r²SCAN+rVV10 run on CsReO₄ (cesium perrhenate) [#60] finished: elastic shear modulus = 5 GPa, Young's modulus E = 13 GPa
DFT-r2SCAN run on B2 Bi1 Lu1 O6 [#148] finished: net magnetic moment μ = 0.0 μB/atom
DFT-r2SCAN run on yttrium manganese oxide YMn₃O₅ [#194] finished: site magnetic moment (max.) = 3.93 Bohr magnetons, saturation magnetization = 0.00 T
r²SCANh run on C41 Si39 [#5] finished: mean atomic volume = 10 A^3/atom
DFT-r2SCAN run on tantalum tungsten carbide Ta₂WC₃ [#166] finished: computed E_gap = 0.0 eV
DFT-r2SCAN run on Y4O5Te [P-3m1] finished: net magnetic moment μ = 0.0 μB/atom
r²SCAN+rVV10 run on Y₂Te₃ (yttrium sesquitelluride) [#206] finished: net magnetic moment μ = 0.0 μB/atom
DFT-r2SCAN run on Li₂Ni₂Ga₃ intermetallic [#12], (001) facet, spin polarization neglected finished: surface formation energy = 0.6 J m⁻²